We ran PBE on Pb<sub>2</sub>TiSnO<sub>6</sub> (lead titanium tin oxide) (space group Pmm2, No. 25) and found that its hole mass (harmonic mean over directions) is 0.614 m_e.
We ran LDA on Ge<sub>2</sub>S<sub>5</sub>SbSc (space group P3m1, No. 156) and found that its hole mass (harmonic mean over directions) is 1.353 m_e.
When Al<sub>2</sub>B<sub>3</sub>GaN<sub>6</sub> (space group Amm2, No. 38) is calculated with LDA (remark: doubtful), the hole mass (harmonic mean over directions) is 0.931 m_e.
When Hf<sub>3</sub>TiO<sub>8</sub> (hafnium titanium oxide) (space group P-4m2, No. 115) (same cell size and shape as Hf<sub>3</sub>ZrO<sub>8</sub>) is calculated with revPBE, the hole mass (harmonic mean over directions) is 1.581 m_e.
When LiNbS<sub>3</sub> (lithium niobium sulfide) (space group R-3, No. 148) (+0.75% uniaxial strain parallel to [1-100]) is calculated with WC, the hole mass (harmonic mean over directions) is 0.827 m_e.
When LuScTa<sub>2</sub>O<sub>8</sub> (lutetium scandium tantalum oxide) (space group P2, No. 3) is calculated with r²SCAN (remark: doubtful), the hole mass (harmonic mean over directions) is 3.175 m_e.
We ran PBE+D3(BJ) on demicheleite-(Br) (bismuth sulfobromide) (-1.2% uniaxial strain parallel to [001]) and found that its hole mass (harmonic mean over directions) is 0.869 m_e, its energy relative to the unstrained cell is 0.320 meV/atom and its uniaxial stress, positive in tension is -0.270 GPa.
When cadmium metasilicate (space group C2/m, No. 12) (-1.5% isotropic strain within the (100) plane) is calculated with PBE (remark: doubtful), the hole mass (harmonic mean over directions) is 2.114 m_e and the energy relative to the unstrained cell is 4.478 meV/atom.
When InGa<sub>3</sub>AlN<sub>5</sub> (indium gallium aluminum nitride) (space group P1, No. 1) (ordered, space group P1, 80% unlike pairs) is calculated with PBE, the hole mass (harmonic mean over directions) is 0.388 m_e and the energy relative to the Cm order is -2.687 meV/atom.
When HfSiC2 (space group P63mc) is calculated with LDA, the hole mass (harmonic mean over directions) is 0.384 m_e.
When Ba2ZnN2 (space group I4/mmm) is calculated with LDA (remark: doubtful), the hole mass (harmonic mean over directions) is 0.603 m_e.
When AsGa<sub>2</sub>P (space group Pmn2<sub>1</sub>, No. 31) is calculated with PBEsol, the hole mass (harmonic mean over directions) is 0.151 m_e.
We ran PBE+D3 on In<sub>2</sub>GaAlO<sub>6</sub> (indium gallium aluminum oxide) (space group R3, No. 146) (8 GPa) and found that its hole mass (harmonic mean over directions) is 1.976 m_e.
We ran PBE on monoclinic HfO2 (space group P21/c) (+2.4% uniaxial strain along [010]) and found that its hole mass (harmonic mean over directions) is 3.176 m_e, its energy relative to the unstrained cell is 5.459 meV/atom and its uniaxial stress, positive in tension is 6.298 GPa.
We ran PBEsol on Al<sub>5</sub>As<sub>6</sub>B (space group Pmm2, No. 25) and found that its hole mass (harmonic mean over directions) is 0.207 m_e.
Experiment gives unstrained GaN (P63mc) a hole mass of 0.6 m_e (300 K). When wurtzite gallium nitride (space group P6<sub>3</sub>mc, No. 186) (under biaxial strain of +3% in the (0001) plane, other dimensions fixed) is calculated with PBE, the hole mass (harmonic mean over directions) is 0.310 m_e, the energy relative to the unstrained cell is 26.18 meV/atom and the mean in-plane stress, positive in tension is 11.23 GPa.
We ran PBE+D3(BJ) on In<sub>3</sub>GaSe<sub>4</sub> (indium gallium selenide) (space group Pm, No. 6) (uniaxial strain ∥ [100]: -3.6%, transverse dimensions constant) and found that its hole mass (harmonic mean over directions) is 0.172 m_e, its energy relative to the unstrained cell is 8.355 meV/atom and its uniaxial stress, positive in tension is -2.651 GPa.
We ran vdW-DF2 on chromium trioxide (space group Ama2, No. 40) (remark: doubtful) and found that its hole mass (harmonic mean over directions) is 2.474 m_e.
When LiAlTi<sub>2</sub>O<sub>6</sub> (lithium aluminum titanium oxide) (space group Pmm2, No. 25) (9 GPa) is calculated with r²SCAN (remark: doubtful), the hole mass (harmonic mean over directions) is 1.413 m_e.
When Sr<sub>2</sub>HfTiO<sub>6</sub> (strontium hafnium titanium oxide) (space group P4/mmm, No. 123) (12 GPa) is calculated with LDA (remark: doubtful), the hole mass (harmonic mean over directions) is 1.141 m_e.
We ran LDA on zirconium tetrachloride (space group P2/c, No. 13) (shear strain of +1.5% between the [010] and [001] directions) (remark: doubtful) and found that its hole mass (harmonic mean over directions) is 1.367 m_e.
When tantalum pentoxide (space group Cmmm, No. 65) (+1% isotropic strain within the (100) plane) is calculated with GLLB-SC (remark: doubtful), the hole mass (harmonic mean over directions) is 2.889 m_e.
When Rb3Ca2Cl7 (space group I4/mmm) is calculated with LDA, the hole mass (harmonic mean over directions) is 2.041 m_e.
When AlO<sub>7</sub>ScSi<sub>2</sub> (space group C2, No. 5) (+1.5% isotropic strain within the (100) plane) is calculated with GLLB-SC (remark: doubtful), the hole mass (harmonic mean over directions) is 3.163 m_e.
As measured, GaAs (F-43m) has a hole mass of 0.5 m_e (zinc blende). When zinc-blende gallium arsenide is calculated with PBE+D3 (remark: doubtful: the gap is so narrow that the bands may be inverted), the hole mass (harmonic mean over directions) is 0.049 m_e.
We ran rev-vdW-DF2 on GeMgO<sub>2</sub> (space group P4/nmm, No. 129) (remark: doubtful) and found that its hole mass (harmonic mean over directions) is 1.365 m_e.
When cesium bismuth bromide perovskite (uniaxial strain ∥ [1-100]: +4.5%, transverse dimensions constant) is calculated with PBEsol, the hole mass (harmonic mean over directions) is 1.114 m_e, the energy relative to the unstrained cell is 3.647 meV/atom and the uniaxial stress, positive in tension is 0.620 GPa.
When akimotoite (magnesium metasilicate) (-3% isotropic strain within the (0001) plane) is calculated with PBEsol (remark: doubtful), the hole mass (harmonic mean over directions) is 2.726 m_e.
We ran r²SCAN on ilmenite sodium antimonate (+0.5% isotropic strain within the (0001) plane) (remark: doubtful) and found that its hole mass (harmonic mean over directions) is 4.376 m_e.
When BrHgI (space group P-4m2, No. 115) is calculated with RPBE+D3, the hole mass (harmonic mean over directions) is 0.563 m_e.
We ran PBEsol on CdSO4 (space group I-4) (remark: doubtful) and found that its hole mass (harmonic mean over directions) is 3.748 m_e.
We ran PBEsol on Al<sub>2</sub>As<sub>2</sub>InP (space group I-4m2, No. 119) (0.5 GPa) and found that its hole mass (harmonic mean over directions) is 0.205 m_e.